Calculated properties

PBEsol gives a Ti-for-vanadium substitution (site 1 of 5) in RuV11 in C2/m, #12 (1 in 22) a lattice parameter a of 7.290 angstrom, a lattice constant b of 12.48 angstrom, a length of lattice vector c of 4.216 angstrom, a mean dopant-site bond length (CN = 8) of 2.612 angstrom and a ΔV/V (per-atom volumes) of 0.954 %.